First-principles data

* Y6C3SeS2 in C2/m: r2SCAN bulk modulus B 108 GPa
* Ba2Sr6PtIn in Fm-3m: r2SCAN Sr–Pt nearest-neighbor distance 2.99 Å, Sr–In nearest-neighbor distance 3.37 Å, Ba–Sr nearest-neighbor distance 4.50 Å